Simulation summary

Compound; Symmetry; Case; Method; ⁴³Ca nuclear quadrupole coupling constant [MHz]; ∫(ρ↑ − ρ↓) dV over the atom's Voronoi cell [electrons]
wurtzite AlN; P63mc; Ca on Al's site next to S on N's site, charge +1, spin 1/2, about Cs symmetry, nucleus: Ca with 4 N at 2.16 to 2.47 Å and 1 S at 2.47 Å, part of the defect, 2.18 Å from the atom with the most spin; DD-PBE0 on HSE06 geometries; 3.54; 0.046